PBEsol (partly with r2SCAN force constants) + T-matrix and Boltzmann transport predicts that a vanadium-for-Si substitution in 4H-SiC (4H polytype, quasi-cubic (k) Si site, charge -1, 2 unpaired electrons, no free-carrier scattering, 1e20 defects/cm³, 300 K, relaxation-time approximation) (remark: the same calculation in r2SCAN missed its lab check on dopants that give free carriers; the defect's scattering is probably a little low; leaves out scattering by the defect's spin or reorientation; from a small supercell, whose images affect the defect strongly; sensitive to a small gap between the defect's levels) has a phonon frequency f_50 at 50% of the accumulated κ_ph of 2.6 THz and a phonon mean free path at 50% cumulative thermal conductivity of 1200 nm.